Calculated properties

| Compound | Symmetry | Case | Theory | Result |
|---|---|---|---|---|
| PbSiGe₆ | I4̄, #82 | under biaxial strain of -2.25% in the (110) plane | GFN1-xTB (tight binding) | average DOS within approximately ±0.2 eV of the Fermi level 0.056 states/eV per atom; E_strained − E_unstrained 9.482 meV/atom; half-trace of the in-plane stress tensor (compression negative) -2.486 GPa |
| ordered In₀.₇₅Ga₀.₂₅As | I4/mmm, #139 | under biaxial strain of -1.6% in the (001) plane | BEEF-vdW | average DOS within approximately ±0.2 eV of the Fermi level 0.564 states/eV per atom |
| 1T-vanadium(IV) sulfide | - | -1.5% equibiaxial strain in (101̄0), other strain components zero | r2SCAN+D3(BJ) | average DOS within approximately ±0.2 eV of the Fermi level 0.697 states/eV per atom; mean Fermi speed 3.284 10⁵ m/s; E_strained − E_unstrained 3.518 meV/atom; half-trace of the in-plane stress tensor (compression negative) -2.268 GPa |
| CaMnAl₆ | P4/mmm, #123 | - | r²SCAN | average DOS within approximately ±0.2 eV of the Fermi level 0.368 states/eV per atom; maximum site-projected spin moment 3.127 μB |
| Co₂NiAl₃ | P4/mmm, #123 | - | r²SCAN | average DOS within approximately ±0.2 eV of the Fermi level 0.563 states/eV per atom |
| Ta₃Cu₅ | P4/mmm, #123 | +2.4% equibiaxial strain in (001), other strain components zero | r²SCAN | average DOS within approximately ±0.2 eV of the Fermi level 0.879 states/eV per atom; half-trace of the in-plane stress tensor (compression negative) 8.556 GPa |
| VNb2S3Se3 | P3m1 | on the lattice of TaNb2S3Se3 | r2SCAN+rVV10 | average DOS within approximately ±0.2 eV of the Fermi level 0.607 states/eV per atom; spin polarization near the Fermi level 30.88 %; maximum site-projected spin moment 1.347 μB |
| La₅Ag₄Sn | P4/mmm, #123 | - | GGA-PBEsol | average DOS within approximately ±0.2 eV of the Fermi level 1.046 states/eV per atom |